the (20-21)[1-210] symmetric tilt grain boundary in hcp Re was studied in r²SCAN, where its smallest distance between two Re atoms equals 2.47 Å.